First-principles data

At the MACE-MPA-0+D3(BJ) (machine-learned potential) level, NaLaHf2O6 (P4/mmm) shows a lowest optical-branch frequency at the BZ center (negative for an imaginary mode) of -66.14 cm^-1.